## Σ59 (7-13)[11-2] symmetric tilt grain boundary in rock-salt MgO
DFT-r2SCAN results
remark: not checked against measurements
separation energy per unit area with respect to the crystal's relaxed free surfaces: 2.63 J m-2
perfect-crystal cleavage energy for the planes of the boundary: 4.92 J m-2

## isolated neutral P–Sr atom pair, lowest electronic state found, relative to the separate atoms
scalar-relativistic PBE0 results
remark: not checked against measurements
potential energy of interaction with the atoms 0.2 Å apart: 10578.7 eV
potential energy of interaction with the atoms 0.25 Å apart: 6501.1 eV
potential energy of interaction with the atoms 0.3 Å apart: 4233.6 eV
potential energy of interaction with the atoms 0.35 Å apart: 2912.0 eV
potential energy of interaction with the atoms 0.4 Å apart: 2098.9 eV
potential energy of interaction with the atoms 0.45 Å apart: 1551.8 eV

## (100) face of β-ZrF4, top Zr atom (originally bonded to 6 F) carrying 1 tfac (the surface has 1 F fewer; tfac = trifluoroacetylacetonate), 1.54 nm² cell
r2SCAN+rVV10 results
atoms-in-molecules (AIM) Bader charge of Zr: 2.86 e
total Bader charge on the ligands: -0.54 e
outward displacement of the Zr atom: 0.03 Å
shortest zirconium–surface bond length: 2.05 Å
remaining back-bond count of the Zr atom to the surface: 5

## an O vacancy near the interface of SiO2 on Si3N4, 0.2 Å into the amorphous Si3N4 from interface 1
DFT-r2SCAN results
remark: one site in one model; shallow levels aren't counted; the carrier is trapped on other atoms nearby
equilibrium charge state for EF = E_VBM of a-Si3N4: 0.00 e
defect charge state with the Fermi level at the conduction band edge of amorphous Si3N4: -1 e

## gas-phase dissociative ionization e⁻ + SiPhCl2 → SiCl2 + Ph⁺ + 2 e⁻
PBE0-D3(BJ)//ωB97X-D3(BJ) results
remark: not checked against measurements
thermochemical threshold Eth(0 K): 10.83 eV

## a vacancy of N at the 180° domain wall on (10-10) in wurtzite GaN, the zigzag inversion boundary IDB*, charge +1, one defect per 99 Å² of wall, wall moving held flat
r2SCAN+rVV10 results
remark: not checked against measurements; uncorrected for its images' field, which can attract the wall
Ea for the wall step through the defect, easier direction: 2.940 eV
ΔE‡ of the domain-wall step through the defect, harder direction: 3.149 eV
overall activation energy for the domain wall to cross the defect, easier direction: 3.704 eV
overall DW propagation barrier across the defect site (harder direction): 3.713 eV

## NbAs in I41md, free-standing 0.59 nm thick (001) film, 4 atomic layers, unlike faces with the top one Nb-terminated, with 8.3 Cl atoms/nm² adsorbed in an ordered layer on the top face, 300 K, current along the more conductive in-plane <100> axis
PBEsol on rescaled r2SCAN geometries results
remark: not checked against measurements
ballistic conductance per unit width for a Fermi level shift of -0.2 eV: 6.10 G₀/nm
ballistic conductance per unit width for a Fermi level shift of -0.1 eV: 6.14 G₀/nm
ballistic conductance per unit width for a Fermi level shift of +0.1 eV: 5.36 G₀/nm
ballistic conductance per unit width for a Fermi level shift of +0.2 eV: 3.89 G₀/nm

## tetragonal TaAs in I41md, #109, suspended (112)-oriented film, 1.8 nm in thickness,, 16 atomic layers, unlike faces with the top one Ta-terminated
PBEsol on rescaled r2SCAN geometries results
remark: this method missed its lab check on elements' work functions
mean work function φ (upper and lower surfaces): 4.23 eV